Simulation summary

When SnCrAgSe2S2 [No. 44] is calculated with r²SCAN, the mean atoms-in-molecules (AIM) charge on Ag is 0.40 e, the mean atoms-in-molecules (AIM) charge on Cr is 1.35 e, the mean atoms-in-molecules (AIM) charge on Sn is 1.52 e, the mean atoms-in-molecules (AIM) charge on Se is -0.73 e and the mean atoms-in-molecules (AIM) charge on S is -0.91 e.
We ran r2SCAN+rVV10 on Ir2RuLa6Br3 [No. 12] and found that its 5d orbital population per Ir atom (occupied states) is 8.0, its normalized first moment of the occupied Ir 5d projected density of states about EF is -2.71 eV, its 4p orbital population per Br atom (occupied states) is 5.4 and its normalized first moment of the occupied Br 4p projected density of states about EF is -5.50 eV.
When Y5As2O10Cl [No. 12] is calculated with r²SCAN, the absolute value of eQV_zz/h at the chlorine nucleus is 8.63 MHz and the highest NQR transition frequency for Cl is 4.54 MHz.
We ran r²SCAN on Sn6MgSr2 [No. 164] and found that its Fermi-level DOS including spin-orbit effects is 0.41 per eV per atom.
When ZnC4N2F18As2 [No. 14] is calculated with r2SCAN+rVV10, the average Bader volume of Zn is 8.7 Å^3, the average Bader volume of C is 5.6 Å^3, the average Bader volume of As is 5.0 Å^3, the average Bader volume of N is 16.9 Å^3 and the average Bader volume of F is 14.9 Å^3.
When Mg5La2Ca [No. 139] is calculated with r²SCAN, the ħω_p (intraband, unscreened) is 3.11 eV, the minimum Drude plasma frequency over polarization directions is 2.64 eV, the lowest plasmon energy ħω_pl is 10.54 eV, the −ε1/ε2 at 633 nm is 0.45, the solar absorptance at zero transmittance is 36 % and the luminous transmittance of a 10 nm thick film is 28 %.
We ran r2SCAN+U on CrPdF6 [No. 2] and found that its effective mass of holes at 13° to the ac-plane normal is 2.4 m₀, its hole mass along an axis tilted 16° from [10−1] is 5.8 m₀ and its hole mass along an axis tilted 16° from [101] is 7.4 m₀.
When GaV2Ta [No. 123] is calculated with r²SCAN, the Ta 5d PDOS at EF (states/eV/Ta atom) is 0.45, the V 3d PDOS at EF (states/eV/V atom) is 0.65, the Ga 4s PDOS at EF (states/eV/Ga atom) is 0.022 and the Ga 4p PDOS at EF (states/eV/Ga atom) is 0.11.
We ran r²SCAN on TiZr4Hf2Sc [No. 123] and found that its Sc-site Vzz is 1.27 ×10²¹ V/m², its Sc quadrupolar asymmetry parameter ηQ is 0.00, its absolute value of eQV_zz/h at the scandium nucleus is 6.73 MHz, its highest NQR transition frequency for Sc is 1.44 MHz, its Zr-site Vzz is 2.23 ×10²¹ V/m² and its Zr quadrupolar asymmetry parameter ηQ is 0.58.
We ran r²SCAN on IrNi4Fe3 [No. 12] and found that its shortest Fe–Ni bond length is 2.49 Å, its minimum Fe–Fe interatomic distance is 2.52 Å and its shortest Ni–Ir bond length is 2.54 Å.
When Pd7Ta [No. 139] is calculated with r²SCAN, the bulk elastic modulus is 198 GPa.
When LuBr3 [No. 148] is calculated with r2SCAN+rVV10, the mean atoms-in-molecules (AIM) charge on Lu is 2.04 e and the mean atoms-in-molecules (AIM) charge on Br is -0.68 e.
We ran r2SCAN+rVV10 on Ba4AsPO [No. 63] and found that its average Bader volume of Ba is 28.5 Å^3, its average Bader volume of As is 48.0 Å^3, its average Bader volume of P is 46.0 Å^3 and its average Bader volume of O is 15.5 Å^3.
When ZnAgBaF7 [No. 14] is calculated with r²SCAN, the effective hole mass along a direction tilted 2° from the normal to the a–b plane is 6.3 m₀ and the hole effective mass at 2° from the a axis is 50 m₀.
We ran r2SCAN+rVV10 on C13H13FN2OS [No. 2] and found that its Pugh's ratio B/G is 1.84, its longitudinal wave velocity is 3.58 km s⁻¹, its speed of sound (transverse waves) is 2.01 km s⁻¹, its average acoustic velocity is 2.23 km s⁻¹, its Debye temperature θD is 305 K and its amorphous limit of the lattice thermal conductivity is 0.89 W/m-K.
We ran r2SCAN+rVV10 on VSe4I [No. 15] and found that its average Bader volume of V is 9.5 Å^3, its average Bader volume of Se is 28.4 Å^3 and its average Bader volume of I is 42.2 Å^3.